Zr₂TiAuN [P4/mmm] | DFT (r2SCAN) | DOS within ~0.2 eV of EF 0.434 states/eV per atom | spin polarisation near the Fermi level 23.96 % | largest atomic spin magnetic moment 0.529 Bohr magnetons
In2H2IBr3 [P3m1] | r2SCAN+D3(BJ) | DOS within ~0.2 eV of EF 0.161 states/eV per atom
PdSi [P2₁3], at the lattice parameters of PdGa | DFT (LDA) | DOS within ~0.2 eV of EF 0.359 states/eV per atom
LaSc₃S₄ [Pm3̄m] | WC | DOS within ~0.2 eV of EF 0.560 states/eV per atom
Y₃Sc₃RhSi₂ [P6̄2m] | DFT (PBEsol) | DOS within ~0.2 eV of EF 1.143 states/eV per atom | Voigt–Reuss–Hill shear modulus 44.15 GPa | E_VRH 112.7 GPa | elastic constant C11 131.9 GPa | elastic constant C12 53.80 GPa | elastic constant C13 65.67 GPa
CsCl-type RuAl, (110)-plane biaxial strain: +1%, cell clamped out of plane | hybrid DFT (HSE06) | DOS within ~0.2 eV of EF 0.647 states/eV per atom | average vF 6.560 10⁵ m/s
ZrWSe2Te2 [P-6m2] | DFT (LDA) | DOS within ~0.2 eV of EF 0.633 states/eV per atom
MgSn5 [P-62m], +2.25% uniaxial strain along [0001], other dimensions held | DFT (PBEsol) | DOS within ~0.2 eV of EF 0.505 states/eV per atom | stress along the uniaxial loading direction (positive for tension) 1.793 GPa